AlCdIrSn (Cmc2<sub>1</sub>) by vdW-DF-C09 (remark: doubtful: it includes the strain energy of another functional's geometry) → enthalpy of mixing ΔH<sub>mix</sub> from the Cmcm end members CdIrSn<sub>2</sub> and CdIrAl<sub>2</sub> -5.346 meV atom⁻¹